Simulation summary

[LAK with a full core hole on r2SCAN geometries] low-density amorphous InGaZnO4 (5.53 g/cm³), O atom (neighbours Zn at 1.95 Å (which has 4 O), Zn at 1.96 Å (5 O), In at 2.21 Å (6 O), In at 2.28 Å (6 O)), defect-free, quenched sample 8, 1 eV broadening, energy scale calibrated to ZnO's measured peak (remark: such values missed their lab check; a learned potential made the glass): onset of the O K-edge absorption (where the cross-section reaches 0.25 Mb) = 531.89 eV, centroid of the O K-edge absorption (over 528 to 548 eV) = 538.47 eV, peak energy of the O K-edge absorption (1st of 2 peaks) = 534.0 eV, peak energy of the O K-edge absorption (2nd of 2 peaks) = 538.7 eV